First-principles data

crystal, space group, system, functional, remark, density of states within about 0.2 eV of the Fermi energy [states/eV per atom]
Ge4Si3C, "R3m, #160", "(11-20) slab, 5.6-Å-thick slab", r²SCAN, doubtful, 0.274